Simulation summary

C24H20N2O10 (P1) by r²SCAN + spin-orbit coupling => valence spin splitting 0.00 meV, conduction spin splitting 0.00 meV
bismuth tungstate (Aea2) by r²SCAN + spin-orbit coupling => valence spin splitting 2 meV, conduction spin splitting 170 meV, conduction spin splitting coefficient α 0.62 eV Å
Ba3In2Sb4 (Pnnm) by r²SCAN + spin-orbit coupling => valence spin splitting 0.00 meV, valence spin splitting coefficient α 0.00 eV Å, conduction spin splitting 0.00 meV, conduction spin splitting coefficient α 0.00 eV Å
SrVOF5 (Pbcm) by r²SCAN + spin-orbit coupling => valence spin splitting 0.00 meV, valence spin splitting coefficient α 0.00 eV Å, conduction spin splitting 0.00 meV, conduction spin splitting coefficient α 0.00 eV Å
LiYI4 (P2/m) by r²SCAN + spin-orbit coupling => valence spin splitting 0.00 meV, valence spin splitting coefficient α 0.00 eV Å, conduction spin splitting 0.00 meV, conduction spin splitting coefficient α 0.00 eV Å
Rb2TlAlF6 (Fm-3m) by r²SCAN + spin-orbit coupling => valence spin splitting 0.00 meV, valence spin splitting coefficient α 0.00 eV Å, conduction spin splitting 0.00 meV, conduction spin splitting coefficient α 0.00 eV Å
C9H14O5 (P21) by r²SCAN + spin-orbit coupling => valence spin splitting 0.00 meV, conduction spin splitting 0.00 meV
AgGaTeS (I212121) by r²SCAN + spin-orbit coupling => valence spin splitting 5 meV, valence spin splitting coefficient α 0.19 eV Å, conduction spin splitting 0.00 meV, conduction spin splitting coefficient α 0.06 eV Å
Rb2OsO2F4 (C2/m) by r²SCAN + spin-orbit coupling => valence spin splitting 0.00 meV, valence spin splitting coefficient α 0.00 eV Å, conduction spin splitting 0.00 meV, conduction spin splitting coefficient α 0.00 eV Å
C9H8N2O (P21) by r²SCAN + spin-orbit coupling => valence spin splitting 0.00 meV, conduction spin splitting 0.00 meV
In2HfO5 (Pnma) by r²SCAN + spin-orbit coupling => valence spin splitting 0.00 meV, valence spin splitting coefficient α 0.00 eV Å, conduction spin splitting 0.00 meV, conduction spin splitting coefficient α 0.00 eV Å
Cu2HfTe2Se (C2/m) by r²SCAN + spin-orbit coupling => valence spin splitting 0.00 meV, valence spin splitting coefficient α 0.00 eV Å, conduction spin splitting 0.00 meV, conduction spin splitting coefficient α 0.00 eV Å
Na2Sc2TiS6 (C2/m) by r²SCAN + spin-orbit coupling => valence spin splitting 0.00 meV, valence spin splitting coefficient α 0.00 eV Å, conduction spin splitting 0.00 meV, conduction spin splitting coefficient α 0.00 eV Å
C4H10N4O2 (P21/c) by r²SCAN + spin-orbit coupling => valence spin splitting 0.00 meV, valence spin splitting coefficient α 0.00 eV Å, conduction spin splitting 0.00 meV, conduction spin splitting coefficient α 0.00 eV Å
AsBr5Cl6 (P-1) by r²SCAN + spin-orbit coupling => valence spin splitting 0.00 meV, valence spin splitting coefficient α 0.00 eV Å, conduction spin splitting 0.00 meV, conduction spin splitting coefficient α 0.00 eV Å
NaLaCl4 (C2/c) by r²SCAN + spin-orbit coupling => valence spin splitting 0.00 meV, valence spin splitting coefficient α 0.00 eV Å, conduction spin splitting 0.00 meV, conduction spin splitting coefficient α 0.00 eV Å
Rb4BiF (Cmcm) by r²SCAN + spin-orbit coupling => valence spin splitting 0.00 meV, valence spin splitting coefficient α 0.00 eV Å, conduction spin splitting 0.00 meV, conduction spin splitting coefficient α 0.00 eV Å
Cs3BaCd2Cl9 (P-3m1) by r²SCAN + spin-orbit coupling => valence spin splitting 0.00 meV, valence spin splitting coefficient α 0.00 eV Å, conduction spin splitting 0.00 meV, conduction spin splitting coefficient α 0.00 eV Å
Ca5TaN5 (Pbcm) by r²SCAN + spin-orbit coupling => valence spin splitting 0.00 meV, valence spin splitting coefficient α 0.00 eV Å, conduction spin splitting 0.00 meV, conduction spin splitting coefficient α 0.00 eV Å
C11H9N3O2S (P21) by r²SCAN + spin-orbit coupling => valence spin splitting 0.00 meV, conduction spin splitting 0.00 meV
Li2BaSiS4 (I-42m) by r²SCAN + spin-orbit coupling => valence spin splitting 0.00 meV, conduction spin splitting 0.00 meV
LiSrB9O15 (R3c) by r²SCAN + spin-orbit coupling => valence spin splitting 0.00 meV, conduction spin splitting 0.00 meV
3R-CuRhO2 by r²SCAN + spin-orbit coupling => valence spin splitting 0.00 meV, valence spin splitting coefficient α 0.00 eV Å, conduction spin splitting 0.00 meV, conduction spin splitting coefficient α 0.00 eV Å
Cs2ZrAg2Po4 (C222) by r²SCAN + spin-orbit coupling => valence spin splitting 46 meV, valence spin splitting coefficient α 0.44 eV Å, conduction spin splitting 13 meV, conduction spin splitting coefficient α 0.34 eV Å